First-principles data

Task: estimate the r2SCAN result for interstitial K (K<sub>i</sub>) in cubic STO.
Answer: QTAIM charge of the K atom with the defect in the +1 charge state 0.71 e

Task: estimate the r2SCAN result for interstitial K (K<sub>i</sub>) in zinc-blende gallium(III) phosphide.
Answer: QTAIM charge of the K atom with the defect in the +1 charge state 0.59 e